DFT results

formula	space group	system	functional	remark	result
Sr5TaSb3O15	P3m1	-	MACE-MPA-0 (machine-learned potential)	-	highest zone-centre vibration of the computed cell 788.9 cm⁻¹
monoclinic yttrium copper silicide Y₃Cu₄Si₂	C2/m, no. 12	(110) slab, 7.6 Å film	HSE06	doubtful: it includes the strain energy of another functional's geometry	surface energy 1.65 J/m²
trigonal In₈P₅As₃	P3m1, no. 156	neutral indium vacancy (site 2 of 8), 48-atom cell	r2SCAN	-	largest spin moment on one atom 0.495 μB
Na3Ca3InP4	P63mc	neutral P vacancy (4-fold site), 44-atom cell	PBEsol	doubtful: the moment doesn't fit the electron count, so bands are partly filled on this k-mesh	net spin moment of the cell 0.535 μB; largest spin moment on one atom 0.019 μB
tetragonal CoNi₈ intermetallic	I4/mmm, no. 139	copper-on-nickel substitution (next to 1 Co and 11 Ni), 1 in 24	PBEsol	-	density of states within about 0.4 eV of the Fermi level 1.373 states/eV per atom; spin polarisation near the Fermi level -66.39 %; net spin moment of the cell 18.86 μB; largest spin moment on one atom 1.794 μB
rhombohedral iron rhodium silicide FeRh₄Si₂	R3̄m, no. 166	(0001) slab, 19.9 Å film	HSE06	doubtful: it includes the strain energy of another functional's geometry	surface energy 1.78 J/m²
monoclinic Rb₄AsI	C2/m, no. 12	-	HSE06	doubtful: the gap is so narrow that the bands may be crossed or inverted	computed band gap 0.13 eV
monoclinic magnesium cadmium mercury oxide MgCdHg₃O₅	Cm, no. 8	-	r2SCAN	-	mean distance from Cd to its 6 nearest neighbours 2.376 Å; mean distance from Hg to its 6 nearest neighbours 2.462 Å